First-principles data

beta-Nb2C in P-31m, Lu(Nb) center, 1/18 substitution; r2SCAN+SOC; density of states within about 0.4 eV of the Fermi level: 0.514 states/eV per atom
Rh4InSn6(100) surface in I-42m, 10.3 Å thick layer; WC; density of states within about 0.2 eV of the Fermi level: 0.453 states/eV per atom
Ru2NiCu5(11-20) surface in P3m1, 6.4 Å thick layer; vdW-DF2; density of states within about 0.2 eV of the Fermi level: 0.868 states/eV per atom
SrCo2PAs in I4mm; DFT-LDA (remark: doubtful: it includes the strain energy of another functional's geometry); formation energy: -0.8 eV/atom
RbAg3Te2 in P-3m1, neutral Va(Te) center, vs. pure elements, 36 atoms/cell; HSE06 hybrid DFT; formation energy: 2.3 eV
Sn2TiO4 in P42/mbc, Br(O) center (next to 1 Sn and 2 Ti), 1/16 substitution; HSE06 hybrid DFT; lattice constant c: 6.013 Å; mean distance from the doped site to its 3 nearest neighbours: 2.766 Å; change in volume per atom: 6.119 %
Ca2Mg5Y(100) surface in I4/mmm, 13.3 Å thick layer; DFT-LDA (remark: doubtful: it includes the strain energy of another functional's geometry); surface energy: 0.8 J/m2
Hf3NbAl8 in R3m, neutral Hf vacancy (next to 12 Al and 4 Hf), 48-atom cell, from the pure elements; GGA-PBEsol; formation energy: 3.0 eV
La4Cu2O in I4/mmm, neutral Va(La) center (next to 1 Cu and 1 O), 35-atom supercell; r2SCAN meta-GGA; density of states within about 0.4 eV of the Fermi level: 0.805 states/eV per atom
RhInBi in F-43m; HSE06 hybrid DFT; density of states within about 0.2 eV of the Fermi level: 0.351 states/eV per atom; mean Fermi velocity: 9.147 10⁵ m/s
Pd(0001) surface in R-3m, 20.4 Å thick layer; rVV10; work function: 5.6 eV; vs expt.: Pd (Fm-3m): work function = 4.98 eV
modified spinel Mg2SiO4, Ti(Mg) center (site 1 of 3), 1/8 substitution; AK13; net spin moment of the cell: 1.998 μB; largest spin moment on one atom: 1.691 μB